With DFT-PBEsol, we obtain for CsKO(001) surface in C2/m (13.5 Å film) an E$_{surf}$ of 0.16 J/m^2.

With MACE-MPA-0 (machine-learned potential), we obtain for AlFe$_2$Pd$_8$(001) surface in C2/m (17.4 Å film) an E$_{surf}$ of 1.71 J/m^2.

With DFT-PBEsol, we obtain for the (101) surface of MgHf4Zr5 in P4/mmm (9.3 Å film) an E$_{surf}$ of 1.83 J/m^2.

Calculations on AgBiIn(110) surface in F$\bar{4}$3m (9.6 Å film) with DFT-r2SCAN yield an E$_{surf}$ of 0.43 J/m^2.

With DFT-PBEsol, we obtain for MoTa$_4$V(110) surface in P4/mmm (9.0 Å film) an E$_{surf}$ of 2.68 J/m^2.

With GAM, we obtain for the (11-20) surface of FeCo4Ni3 in R3m (4.9 Å film) (remark: doubtful: it includes the strain energy of another functional's geometry) an E$_{surf}$ of 2.52 J/m^2.

With HISS, we obtain for ordered Nb$_2$CSi$_{0.5}$Ge$_{0.5}$(11$\bar{2}$0) surface in P$\bar{6}$m2 (8.0 Å film) (remark: doubtful: it includes the strain energy of another functional's geometry) an E$_{surf}$ of 2.66 J/m^2.

With DFT-r2SCAN, we obtain for the (110) surface of Fr2NaAlCl6 in Fm-3m (14.6 Å film) an E$_{surf}$ of 0.25 J/m^2.